At the r²SCAN+rVV10//rev-vdW-DF2 level, the reaction C2H5* → CH3* + CH2* on Ni/Si-terminated NiSi(111) (remark: the same calculation in rev-vdW-DF2 missed its lab check) shows an activation barrier from the adsorbed reactant of 2.33 eV.
At the optB88-vdW//r²SCAN+rVV10 level, the reaction CCTBA → C12H9Co2O6* + H* (by C-H scission; CCTBA = dicobalt hexacarbonyl tert-butylacetylene) on clean (0001) surface of ruthenium (1.01 nm² of surface per supercell) (remark: r2SCAN+rVV10 missed its lab check on barriers; the adsorbed molecule has a nearly broken bond) shows an activation barrier (from the adsorbed state) of 0.24 eV.
According to r²SCAN, a Ga atom (bonded to 4 O at 1.83 to 1.90 Å) in amorphous InGaZnO4 of low density (5.24 g/cm³) (defect-free, quenched sample 5) (remark: such values missed their lab check; a learned potential made the glass) has a quadrupole coupling C_Q of ⁷¹Ga of 11.8 MHz and a field-gradient asymmetry η of 0.51.
At the PBEsol with spin-orbit coupling level, an SnS-type monolayer of GeSe (at +2% strain along the armchair axis with the other axis held, relaxed from a polar start) (remark: not checked against measurements) shows a valence band maximum relative to the vacuum above (at 0.79 of the way from Γ to X) of -4.413 eV and a conduction band minimum relative to the vacuum above (at 0.80 of the way from Γ to Y) of -3.511 eV.